DFT results

Formula  System  Functional  Remark  EB(O 1s) (adsorbate-free surface E_vac = 0, calibrated to one experimental line) [eV]  O 1s chemical shift referenced to the substrate's own O 1s line [eV]
surface-hydroxylated m-HfO2(001) (7.6 OH_br/nm²)  surface O atom (bonded to 2 Hf, and to Cl of the adsorbate; level with the adsorbate-free surface's top heavy atom) beside reacted ClF3 (split into ClF2 (on Hf and O) and F (on Hf)), coverage = 0.95/nm2  PBEsol ΔSCF on r2SCAN+rVV10 geometries  its lab check passed, but had no case like this; other products may be lower; less sure, as electrons probably drifted into a level that the hole pulls down  538.70  3.30